Simulation summary

tetragonal BaPtCl4 (I-4m2)
functional: r2SCAN+rVV10
E(VB) − E(VB−1): 0.00 eV

tetragonal La4CuAl3 (P4/mmm)
functional: r2SCAN
absorption cross section per particle volume (C_abs/V) for a small sphere immersed in water, 400 to 700 nm: 15 μm²/μm³
absorption cross section per particle volume (C_abs/V) for a small sphere immersed in water, 700 to 1350 nm: 4.2 μm²/μm³